Simulation summary

Crystal & Space group & Case & Theory & Remark & Result \\
\hline
CaLa$_{2}$Ru & C2/m & - & HSE06 & - & calculated band gap E$_{g}$ 0.00 eV \\
Sr$_{4}$MgLa & Amm2 & - & r2SCAN & - & density of states within about 0.4 eV of the Fermi energy 1.366 states/eV per atom \\
ZrMnZn4 & F-43m & neutral O interstitial, 24-atom cell, from the pure elements & PBEsol & - & formation enthalpy -1.97 eV \\
Sr2Mg6Zn3 & P-62m & - & r2SCAN & - & average volume per atom 25.8 A^3/atom \\
Sc$_{3}$Ir$_{2}$Cu(100) slab & Cmmm & 6.8 Å film & r2SCAN & - & average nearest-neighbor distance 2.696 Å; film thickness measured between the outermost atomic centers 4.947 Å; shortest interatomic distance d$_{min}$ 2.657 Å \\
MgNiIn & Pnma & - & r2SCAN & - & lattice constant a 8.472 Å; lattice parameter b 4.326 Å; lattice parameter c 6.153 Å; ρ 5.827 g/cc; average nearest-neighbor distance 2.570 Å; shortest interatomic distance d$_{min}$ 2.552 Å \\
NbMo$_{2}$ReTe$_{8}$ & Pmm2 & $\mathrm{Bi_{Te}}$ (site 4 of 4), 1 in 32 & r2SCAN & - & calculated widest DOS gap near the Fermi level E$_{F}$ 0.398 eV; calculated energy gap between occupied and unoccupied states 0.000 eV \\
SnGeSi$_{14}$ & I$\bar{4}$m2 & neutral $\mathrm{Va_{Si}}$ (next to 4 Si), 32-atom cell, from the pure elements & LDA & doubtful: it includes the strain energy of another functional's geometry & formation enthalpy 3.41 eV \\
Sr$_{2}$AsCl & R$\bar{3}$m & - & r2SCAN & - & directionally averaged hole effective mass (harmonic mean) 0.713 m_0 \\
PbClI(100) slab & P4/nmm & 7.1 Å film & r2SCAN & - & ionization potential (IP) 6.69 eV \\
HfSn$_{3}$S$_{2}$Se$_{6}$ & Pm & $\mathrm{Te_{S}}$ (next to 3 Sn), 1 in 8 & HSE06+D3(BJ) & - & calculated widest DOS gap near the Fermi level E$_{F}$ 0.378 eV; calculated energy gap between occupied and unoccupied states 0.378 eV \\
Ti$_{3}$CuAl$_{2}$(001) slab & P2/m & 6.8 Å film & rev-vdW-DF2 & doubtful: it includes the strain energy of another functional's geometry & γ$_{surf}$ 1.94 J m⁻² \\
CoAl$_{6}$Ge$_{2}$(10$\bar{1}$0) slab & P$\bar{6}$2m & 23.0 Å film & PBEsol & - & γ$_{surf}$ 0.91 J m⁻² \\
MgNiSi(010) slab & Pnma & 7.9 Å film & TM & - & work function 4.38 eV \\
Mo$_{2}$Zn$_{9}$Al$_{3}$ & P$\bar{3}$m1 & neutral $\mathrm{Va_{Mo}}$, 42-atom cell & PBEsol & - & density of states within about 0.4 eV of the Fermi energy 0.292 states/eV per atom \\
MgScAu$_{2}$Si$_{2}$(11$\bar{2}$0) slab & P$\bar{6}$m2 & 6.3 Å film & HSE06 & - & calculated band gap E$_{g}$ 0.00 eV \\